Simulation summary

Calculations on hcp Al in P63/mmc with PBEsol yield an electronic density of states near the Fermi level (within about 0.4 eV) of 0.429 states/eV per atom.

Calculations on HfZrCN in R3m with r2SCAN+SOC yield an electronic density of states near the Fermi level (within about 0.4 eV) of 0.226 states/eV per atom.

With PBEsol, we obtain for a neutral missing Ag atom (v_Ag) in KMo2AgC2 in P-6m2 (simulation box of 24 atoms) an electronic density of states near the Fermi level (within about 0.4 eV) of 0.689 states/eV per atom.

With PBEsol, we obtain for a neutral missing Zr atom (v_Zr) (site 2 of 2) in HfZr2Ti3N6 in P1 (simulation box of 36 atoms) an electronic density of states near the Fermi level (within about 0.4 eV) of 0.335 states/eV per atom.

Calculations on HfVSi in P4/nmm with PBEsol yield an electronic density of states near the Fermi level (within about 0.4 eV) of 0.479 states/eV per atom.

With r2SCAN, we obtain for an In-for-Sn substitution (In_Sn) (site 1 of 6) in AuCuSn2 in P3m1 (In doping level: 16.7%) an electronic density of states near the Fermi level (within about 0.4 eV) of 0.324 states/eV per atom.

With PBE, we obtain for a W-for-Hf substitution (W_Hf) in HfZr3CN3 in Pmmm (1/4 substitution) an electronic density of states near the Fermi level (within about 0.4 eV) of 0.284 states/eV per atom.

With PBEsol, we obtain for HfOTe in P3m1 (remark: doubtful: the average over energy may be far from the value at the Fermi level itself, and can even change the other way) an electronic density of states near the Fermi level (within about 0.4 eV) of 0.424 states/eV per atom.

Calculations on MoH in P4_2/mmc with PBEsol yield an electronic density of states near the Fermi level (within about 0.4 eV) of 0.562 states/eV per atom.

With rVV10, we obtain for a Bi-for-Te substitution (Bi_Te) (site 3 of 5) in Ge2InSbTe5 in P3m1 (1/20 substitution) an electronic density of states near the Fermi level (within about 0.4 eV) of 0.357 states/eV per atom.

With PBE, we obtain for a Sn-for-As substitution (Sn_As) in Mo6GaAs in Pm-3 (1/4 substitution) an electronic density of states near the Fermi level (within about 0.4 eV) of 0.526 states/eV per atom.

With SCAN, we obtain for a Si-for-C substitution (Si_C) in Y2CH2 in P-3m1 (1/6 substitution) an electronic density of states near the Fermi level (within about 0.4 eV) of 0.189 states/eV per atom.

With r2SCAN, we obtain for a neutral missing Cr atom (v_Cr) in MoCrAlC in P6_3mc (simulation box of 32 atoms) an electronic density of states near the Fermi level (within about 0.4 eV) of 0.597 states/eV per atom.

With PBEsol, we obtain for Pb on a lattice site (Pb_Sb) in rhombohedral antimony (1/32 substitution) (remark: doubtful) an electronic density of states near the Fermi level (within about 0.4 eV) of 0.232 states/eV per atom.

With WC, we obtain for Sr2ZrRuO6 in I4/m an electronic density of states near the Fermi level (within about 0.4 eV) of 0.291 states/eV per atom, a spin polarization near the Fermi level of -60.64 % and a maximum spin magnetic moment on a single atom of 1.336 μ_B.

Calculations on Zn substituting for Pt in PtHgSn in F-43m (1 in 8) with PBEsol yield an electronic density of states near the Fermi level (within about 0.4 eV) of 0.390 states/eV per atom.

With PBEsol, we obtain for a neutral Ga antisite on the As site (Ga_As) in Ga3AsSb2 in P3m1 (simulation box of 24 atoms) an electronic density of states near the Fermi level (within about 0.4 eV) of 0.225 states/eV per atom.

Calculations on niccolite (nickel arsenide) with r2SCAN yield an electronic density of states near the Fermi level (within about 0.4 eV) of 0.515 states/eV per atom.

Calculations on a neutral Ti antisite on the Cu site (Ti_Cu) in γ-TiCu in P4/nmm (simulation box of 32 atoms) with PBE yield an electronic density of states near the Fermi level (within about 0.4 eV) of 0.796 states/eV per atom.

Calculations on a Ga-for-Ge substitution (Ga_Ge) in GeSi14C in P3m1 (1/4 substitution) with PBEsol yield an electronic density of states near the Fermi level (within about 0.4 eV) of 0.096 states/eV per atom.

With vdW-DF-C09, we obtain for Al substituting for Ta in TaSiCSn in Pmm2 (25% Al) an electronic density of states near the Fermi level (within about 0.4 eV) of 0.407 states/eV per atom.

Calculations on an I-for-Te substitution (I_Te) (next to 3 Hf) in HfZrS2Te2 in P3m1 (I doping level: 25%) with r2SCAN+D3(BJ)-ATM yield an electronic density of states near the Fermi level (within about 0.4 eV) of 0.333 states/eV per atom.

Calculations on AgCdSb in F-43m with PBE yield an electronic density of states near the Fermi level (within about 0.4 eV) of 0.335 states/eV per atom.

Calculations on a neutral Si antisite on the Ti site (Si_Ti) in titanium monosilicide (TiSi) in Cmmm (simulation box of 32 atoms) with r2SCAN yield an electronic density of states near the Fermi level (within about 0.4 eV) of 0.549 states/eV per atom.